Task: estimate the r2SCAN on r2SCAN+rVV10 geometries result for a surface Ru atom (bonded to O and 9 Ru, and to C of the adsorbate; 1.1 Å below the adsorbate-free surface's top heavy atom; one of 2 alike) beside reacted AlHMe2 (split into CH4Al (on O and Ru) and CH3 (on Ru)) on (2×2)-O_hcp/Ru(0001) at θ_O = 0.25 (adsorption density 0.99 nm⁻²) (remark: other products may be lower).
Answer: atoms-in-molecules (AIM) charge on Ru in the ground state 0.33 e and atoms-in-molecules (AIM) charge on Ru with the core vacancy present and its charge counted 0.01 e